DFT results

K2Li2SeTe [P4mm]
functional: DFT-r2SCAN
min. optical phonon freq. at Γ (imag. as negative): 80.16 cm⁻¹
mean electronic dielectric constant ε_∞: 3.927
n_∞ (orientational average): 1.982
n_e − n_o: -0.053